{"formula": "interstitial H near the interface of monoclinic HfO2(001) on amorphous SiO2", "case": "0.5 Å into the amorphous SiO2 from interface 1, bonded to 1 O at charge +1, bonded to 2 Hf at charge -1", "xc": "TASK", "remark": "one site in one model; a metastable level in HSE06; the H stays a proton, with its electrons on the stack's own atoms; the same calculation in HSE06 missed its lab check", "transition level above valence band of monoclinic HfO2 (+1/0) [eV]": 5.10}